Calculated properties

compound	space group	system	functional	result
Sc$_{2}$NbB$_{6}$	P6/mmm	+1.8% shear strain between [11-20] and [1-100]	DFT (LDA)	mean density of states in a window of roughly ±0.2 eV centred on E$_{F}$ 0.189 states/eV per atom
ScZrBi	I4/mmm	-1.5% biaxial strain in the (110) plane	DFT-r2SCAN	mean density of states in a window of roughly ±0.2 eV centred on E$_{F}$ 1.020 states/eV per atom; strain energy 5.963 meV/atom; avg. in-plane stress (+ = tension) -2.683 GPa
Ag$_{2}$Au$_{6}$BiSb	C2	-	DFT-HSE06	mean density of states in a window of roughly ±0.2 eV centred on E$_{F}$ 0.302 states/eV per atom
Au$_{4}$Pb	I4/mmm	-	r2SCAN+rVV10	mean density of states in a window of roughly ±0.2 eV centred on E$_{F}$ 0.313 states/eV per atom